- Zr-site Hf at the (011) head-to-tail 90° domain boundary in ferroelectric Pca21 Hf0.5Zr0.5O2, a twin that exchanges b and c, by the operation (a,c,b), cations ordered in planes that alternate along a, charge 0, defect at (0.5, 0.5, 0) of the non-polar parent's cell, one defect per 75 Å² of wall: LDA on r2SCAN+rVV10 geometries (remark: not checked against measurements) Eb to the domain wall (positive if attractive) -0.003 eV, magnitude of the energy change of the defect from one domain to the other 0.003 eV
- Si in place of Hf at the 180° domain wall on (010) in polar orthorhombic (Pca21) HfO2, with the tetragonal pattern reversed and the polar layers in register, which is locally Pbca, at +1% biaxial strain across the polar axis, charge 0, defect at (0, 0, 0) of the non-polar parent's cell, one defect per 53 Å² of wall: r2SCAN on r2SCAN+rVV10 geometries (remark: not checked against measurements) Eb to the domain wall (positive if attractive) -0.005 eV, magnitude of the energy change of the defect from one domain to the other 0.000 eV
- substitutional Y on the Al site at the 180° domain wall lying in the (21-30) plane of wurtzite AlN, +4% biaxial basal-plane strain, IDB* whose step shifts kinks spaced 2½ cells apart, defect in charge state 0, 83 Å² of boundary per defect: PBEsol on r2SCAN+rVV10 geometries (remark: not checked against measurements) Eb to the domain wall (positive if attractive) 0.190 eV, magnitude of the energy change of the defect from one domain to the other 0.001 eV
- substitutional Zn on the Al site at the 180° domain wall lying in the (11-20) plane of wurtzite AlN, IDB in the armchair configuration, defect charge q = -1, DW area of 107 Å² per defect: LDA on r2SCAN+rVV10 geometries (remark: not checked against measurements; uncorrected for its images' field, which can attract the wall) Eb to the domain wall (positive if attractive) 0.012 eV, magnitude of the energy change of the defect from one domain to the other 0.000 eV
- Na substituting for Pb at the 180° domain wall on (100) in tetragonal PbTiO3, biaxially clamped to SrTiO3 along a and b, defect charge state -1, located at (0, 0, 0) of the paraelectric parent cell, periodic wall area 65 Å² per defect: PBEsol on r2SCAN+rVV10 geometries (remark: not checked against measurements; uncorrected for its images' field, which can attract the wall) Eb to the domain wall (positive if attractive) 0.103 eV, magnitude of the energy change of the defect from one domain to the other 0.000 eV
- Be in place of Hf at the 180° domain wall on (010) in polar orthorhombic (Pca21) Hf0.5Zr0.5O2, with the tetragonal pattern reversed and the polar layers in register, which is locally Pbca, cations ordered in planes that alternate along c, charge -2, defect at (0, 0, 0) of the non-polar parent's cell, one defect per 53 Å² of wall: PBEsol on r2SCAN+rVV10 geometries (remark: not checked against measurements; the two domains differ here, though by symmetry they shouldn't; uncorrected for its images' field, which can attract the wall) Eb to the domain wall (positive if attractive) -0.003 eV, magnitude of the energy change of the defect from one domain to the other 0.014 eV
- Y in place of Zr paired with a vacancy of O at the 180° domain wall on (010) in polar orthorhombic (Pca21) ZrO2, with the tetragonal pattern reversed and the polar layers in register, which is locally Pbca, charge +1, defect at (0, 0, 0) and (0.25, -0.25, 0.25) of the non-polar parent's cell, 3-fold O site, one defect per 54 Å² of wall: r2SCAN on r2SCAN+rVV10 geometries (remark: not checked against measurements; the defect's form is only metastable; uncorrected for its images' field, which can attract the wall) Eb to the domain wall (positive if attractive) 0.024 eV, magnitude of the energy change of the defect from one domain to the other 0.000 eV
- O vacancy at the 180° domain wall on (100) in polar orthorhombic (Pca2₁) ZrO2, with the tetragonal pattern reversed and the polar layers in register, charge 0, defect at (0.25, 0.75, 0.25) of the non-polar parent's cell, 3-fold O site, one defect per 51 Å² of wall: r2SCAN+rVV10 (remark: not checked against measurements; the wall slides freely from some places) Eb to the domain wall (positive if attractive) 0.328 eV
- Sc in place of Al paired with O in place of N at the 180° domain wall on (11-20) in wurtzite AlN, the armchair inversion boundary, charge +1, defect at (0.333, 0.667, 0) and (0.333, 0.667, -0.5) of the non-polar parent's cell, one defect per 107 Å² of wall: r2SCAN+rVV10 (remark: not checked against measurements; uncorrected for its images' field, which can attract the wall) Eb to the domain wall (positive if attractive) 0.070 eV, magnitude of the energy change of the defect from one domain to the other 0.301 eV
- substitutional Be on the Al site at the 180° domain wall lying in the (10-10) plane of wurtzite AlN, IDB* boundary (zigzag), defect carrying charge -1, sheet density of one defect per 93 Å²: HSE06 on r2SCAN+rVV10 geometries (remark: not checked against measurements; uncorrected for its images' field, which can attract the wall) Eb to the domain wall (positive if attractive) 0.157 eV, magnitude of the energy change of the defect from one domain to the other 0.000 eV
- Nb substituting for Ti at the 180° domain wall on (100) in tetragonal BaTiO3, biaxially clamped to SrTiO3 along a and b, defect charge state +1, located at (0.5, 0.5, 0.5) of the paraelectric parent cell, periodic wall area 65 Å² per defect: LDA on r2SCAN+rVV10 geometries (remark: not checked against measurements; uncorrected for its images' field, which can attract the wall) Eb to the domain wall (positive if attractive) 0.003 eV, magnitude of the energy change of the defect from one domain to the other 0.001 eV
- Fe in place of Ti paired with a vacancy of O at the 180° domain wall on (100) in tetragonal PbTiO3, with a and b clamped to SrTiO3, charge +1, defect at (0.5, 0.5, 0.5) and (0, 0.5, 0.5) of the non-polar parent's cell, one defect per 65 Å² of wall: LDA on r2SCAN+rVV10 geometries (remark: not checked against measurements; uncorrected for its images' field, which can attract the wall) Eb to the domain wall (positive if attractive) 0.349 eV, magnitude of the energy change of the defect from one domain to the other 0.001 eV
- substitutional Ti on the Al site at the 180° domain wall lying in the (11-20) plane of wurtzite AlN, IDB in the armchair configuration, defect charge q = +1, DW area of 107 Å² per defect: r2SCAN+rVV10 (remark: not checked against measurements; uncorrected for its images' field, which can attract the wall) Eb to the domain wall (positive if attractive) 0.076 eV, magnitude of the energy change of the defect from one domain to the other 0.000 eV
- germanium substituted on the zirconium site at the 180° domain wall on (010) in ferroelectric Pca2_1 ZrO2, tetragonal mode in antiphase across the wall, in-register polar layers (Pbca-like), 0 charge state, defect position (0, 0, 0) in nonpolar parent cell units, one defect every 54 Å² of wall: PBEsol on r2SCAN+rVV10 geometries (remark: not checked against measurements) Eb to the domain wall (positive if attractive) -0.003 eV, magnitude of the energy change of the defect from one domain to the other 0.000 eV
- yttrium substituted on the hafnium site at the 180° domain wall on (010) in ferroelectric Pca2_1 Hf0.5Zr0.5O2, tetragonal mode flipped at the wall with zero polar-layer shift (local Pbca stacking), (001)-layered cations, defect charge -1, located at (0, 0, 0) of the nonpolar prototype cell, areal defect density 1/(53 Å²): r2SCAN+rVV10 (remark: not checked against measurements; uncorrected for its images' field, which can attract the wall) Eb to the domain wall (positive if attractive) 0.042 eV, magnitude of the energy change of the defect from one domain to the other 0.000 eV
- Ta in place of Hf paired with N in place of O at the 180° domain wall on (010) in polar orthorhombic (Pca21) Hf0.5Zr0.5O2, with the tetragonal pattern reversed and the polar layers in register, which is locally Pbca, cations ordered in planes that alternate along c, charge 0, defect at (0, 0, 0) and (0.25, -0.25, -0.25) of the non-polar parent's cell, 3-fold O site, one defect per 53 Å² of wall: LDA on r2SCAN+rVV10 geometries (remark: not checked against measurements) Eb to the domain wall (positive if attractive) -0.004 eV, magnitude of the energy change of the defect from one domain to the other 0.330 eV